RhRuSrP2 (I-4m2) | r²SCAN | E_f -1.1 eV atom⁻¹
Rb4GeWSe6 (P1) | r²SCAN+rVV10 | E_f -1.0 eV atom⁻¹
Ga3Ba3N5 (C2/c) | r²SCAN | E_f -0.7 eV atom⁻¹
CsTlTe (C2/m) | r²SCAN+rVV10 | E_f -0.8 eV atom⁻¹
Sr2Pd3InGa4 (P-4m2) | r²SCAN | E_f -0.7 eV atom⁻¹
C16H26Cu2N4O12 (P-1) | r²SCAN+rVV10 | E_f -0.5 eV atom⁻¹
HfSc3 (Imm2) | r²SCAN | E_f 0.0 eV atom⁻¹
NH4FeMo2O8 (Pnma) | r²SCAN+U | E_f -1.5 eV atom⁻¹
Tl2Ba(SeO3)2 (R-3m) | r²SCAN+rVV10 | E_f -1.4 eV atom⁻¹
Be2RaAs2 (I4/mmm) | r²SCAN | E_f -0.7 eV atom⁻¹
C10H12N2O3S (P-1) | r²SCAN+rVV10 | E_f -0.3 eV atom⁻¹
CuHPO3·2H2O (P2_12_12_1) | r²SCAN | E_f -1.2 eV atom⁻¹
AgNiMg2 (P4/mmm) | r²SCAN | E_f -0.1 eV atom⁻¹
FeSbF4 (C2/m) | r²SCAN+U | E_f -2.1 eV atom⁻¹
Hf11N12 (P-1) | r²SCAN | E_f -1.9 eV atom⁻¹
CuPdTi (Pnma) | r²SCAN | E_f -0.5 eV atom⁻¹
Ga2Au2Ag5 (C2/m) | r²SCAN | E_f 0.0 eV atom⁻¹
OsK2COBr5 (Pnma) | r²SCAN+rVV10 | E_f -1.1 eV atom⁻¹
Pt5Zr2Si3 (Cmc2_1) | r²SCAN | E_f -1.0 eV atom⁻¹
Nb4V2Ga3N3 (C2/c) | r²SCAN | E_f -0.8 eV atom⁻¹
Ca5RhAg4 (P4/mmm) | r²SCAN | E_f -0.3 eV atom⁻¹
PdSnB2O6 (P-1) | r²SCAN | E_f -1.9 eV atom⁻¹
PuCe4O10 (I4/mmm) | r²SCAN | E_f -3.7 eV atom⁻¹
ZnAu7 (Fm-3m) | r²SCAN | E_f -0.1 eV atom⁻¹